Calculated properties

HfO₂(-111) (monoclinic, hydroxylated, 2.3 terminal OH nm⁻² + 2.3 bridging OH nm⁻²), F atom (bonded to 3 Hf of the surface) of reacted NF3 (split into FN (on O) and 2 × F (on Hf)), coverage 0.76 × 10¹⁴ cm⁻² by r2SCAN on r2SCAN+rVV10 geometries (remark: other products may be lower) -> atoms-in-molecules (AIM) charge on F in the ground state -0.80 e, final-state Bader charge of F, including the core-hole charge -0.04 e, adsorbate's uptake of Bader electrons in response to core ionisation (overstates the charge transfer) 0.19
gaseous TiCl3(OH), name: trichloro(hydroxo)titanium by binary-encounter-Bethe (BEB) theory on Hartree-Fock orbitals with an ωB97M-V threshold (remark: not checked against measurements; Hartree-Fock's electronic state may differ from DFT's) -> total electron impact ionisation cross-section at 12 eV 0.0487 Å², total electron impact ionisation cross-section at 15 eV 1.03 Å², total electron impact ionisation cross-section at 20 eV 4.29 Å², total electron impact ionisation cross-section at 30 eV 8.70 Å², total electron impact ionisation cross-section at 50 eV 12.4 Å², total electron impact ionisation cross-section at 70 eV 13.3 Å²
zinc-blende AsGa, Hf-on-Ga substitution (HfGa) by r2SCAN with HSE06 band edges (remark: spin-orbit coupling matters here, and is left out; less sure for a partly filled d or f shell; this method missed its lab check) -> (+/0) thermodynamic transition level above the valence band edge 1.27 eV, (+/0) thermodynamic transition level below the conduction band edge 0.09 eV
adsorbed Ni monomer on Cu(111) stretched biaxially by 1.5% by DFT (PBEsol) (remark: not checked against measurements) -> activation energy for adatom hopping along the easiest direction 0.056 eV